r2SCAN+D3(BJ) run on Mo2SSe3 in P3m1, trigonal, As(Se) (site 1 of 3), 1 in 12 finished: substitutional energy = 1.61 eV
PET-OMat-S (machine-learned potential) run on WMo2 in C2/m, Pb substituting for Mo (next to 4 Mo and 4 W), 1 in 24 finished: substitutional energy = 2.94 eV
rev-vdW-DF2 run on NbWMo2S8 (niobium tungsten molybdenum sulfide) in Pmm2, orthorhombic, Sb(Mo) (site 1 of 2), 1 in 4 finished: substitutional energy = 4.67 eV
PBE+D3 run on Ga4P3As in R-3m, rhombohedral, Se(As), 1 in 4 finished: substitutional energy = 0.26 eV
r2SCAN+rVV10 run on Mo2SSeTe2 in P3m1, Ta substituting for Mo (next to 3 S and 3 Te), 1 in 8 (remark: doubtful: it includes the strain energy of another functional's geometry) finished: substitutional energy = -0.73 eV
PBEsol run on MgZnO2 (magnesium zinc oxide) in P3m1, trigonal, N(O) (site 6 of 6), 1 in 18 (remark: doubtful) finished: substitutional energy = 4.44 eV
PET-OMat-S+D3(BJ) (machine-learned potential) run on 2H-CuInO2 in P6_3/mmc, hexagonal, Cd(In), 1 in 8 finished: substitutional energy = 1.69 eV
PET-OMat-S (machine-learned potential) run on GeSi2N4 in Cc, monoclinic, Sb(Ge), 1 in 4 finished: substitutional energy = 3.21 eV